Calculated properties

Compound; Space group; Case; experiment; Theory; Result
B3 OZn; -; at 1.5 GPa; OZn (P63mc) at ambient pressure: shear modulus 45.5 GPa (298 K, isotropic average from single-crystal elastic constants), Young's modulus 123.5 GPa (polycrystal, 298 K); GGA-PBEsol; "shear modulus (VRH average) 37.57 GPa; E_VRH 104.2 GPa; elastic modulus C11 177.3 GPa; elastic modulus C12 141.7 GPa; elastic modulus C44 61.60 GPa"
Li2CuSb; P63/mmc; -; -; PET-OMAD-S (machine-learned potential); "shear modulus (VRH average) 29.42 GPa; E_VRH 72.43 GPa; elastic modulus C11 126.3 GPa; elastic modulus C12 43.78 GPa; elastic modulus C13 4.84 GPa; elastic modulus C33 72.94 GPa"
AlCoCu2; No. 99; -; -; MACE-MPA-0 (machine-learned potential); "shear modulus (VRH average) 52.30 GPa; E_VRH 140.8 GPa; elastic modulus C11 166.7 GPa; elastic modulus C12 147.3 GPa; elastic modulus C13 135.1 GPa; elastic modulus C33 207.4 GPa"
tetragonal H2Zr; -; -; -; PET-OMAD-S (machine-learned potential); "shear modulus (VRH average) 22.70 GPa; E_VRH 64.29 GPa; elastic modulus C11 183.8 GPa; elastic modulus C12 108.3 GPa; elastic modulus C13 112.1 GPa; elastic modulus C33 135.3 GPa"
chalcopyrite CuGaS2; No. 122; -; -; GGA-PBEsol; "shear modulus (VRH average) 37.99 GPa; E_VRH 99.56 GPa; elastic modulus C11 118.2 GPa; elastic modulus C12 71.31 GPa; elastic modulus C13 72.08 GPa"
Al3As4In; No. 215; -; -; GGA-PBEsol; "shear modulus (VRH average) 35.47 GPa; E_VRH 90.64 GPa; elastic modulus C11 99.75 GPa; elastic modulus C12 51.99 GPa; elastic modulus C44 46.25 GPa"
AlBPSb; P3m1; +2.4% uniaxial strain along [0001]; -; GGA-PBEsol; "shear modulus (VRH average) 58.35 GPa; E_VRH 141.8 GPa; elastic modulus C11 178.6 GPa; elastic modulus C12 45.54 GPa; elastic modulus C13 24.28 GPa"
Hg4SSe3; No. 215; -; -; GGA-PBEsol; "shear modulus (VRH average) 14.37 GPa; E_VRH 39.56 GPa; highest zone-center phonon frequency of the computed cell 235.8 cm⁻¹; mixing enthalpy with respect to F-43m HgS and F-43m HgSe 3.593 meV atom⁻¹; ν_H 0.377; aggregate compressional wave velocity V_P 3.029 km s⁻¹"
B32 GaLi; -; -; -; PET-OMAD-S (machine-learned potential); "shear modulus (VRH average) 25.96 GPa; E_VRH 65.36 GPa; elastic modulus C11 61.58 GPa; elastic modulus C12 36.91 GPa; elastic modulus C44 42.51 GPa; ν_H 0.259"
ScInAlN3; P3m1; -; -; SevenNet-0 (machine-learned potential); "shear modulus (VRH average) 69.81 GPa; E_VRH 185.1 GPa; elastic modulus C11 280.1 GPa; elastic modulus C12 136.7 GPa; elastic modulus C13 98.87 GPa; elastic modulus C33 365.1 GPa"
2H-AgGaO2; No. 194; -; -; GGA-PBEsol; "shear modulus (VRH average) 49.30 GPa; E_VRH 133.8 GPa; elastic modulus C11 243.8 GPa; elastic modulus C12 90.31 GPa; elastic modulus C13 84.02 GPa"
rocksalt OSr; -; -; shear modulus 58.72 GPa (rock salt, single crystal, 300 K, Hill average from single-crystal constants, ultrasonic pulse), Young's modulus 143 GPa (cubic, polycrystal, 293 K, isotropic average from single-crystal data), C11 160.1 GPa (cubic, single crystal, 300 K), C12 43.5 GPa (cubic, single crystal, 300 K), C44 59 GPa (cubic, single crystal, 300 K); GGA-PBEsol; "shear modulus (VRH average) 59.47 GPa; E_VRH 147.3 GPa; elastic modulus C11 185.5 GPa; elastic modulus C12 47.92 GPa; elastic modulus C44 53.96 GPa"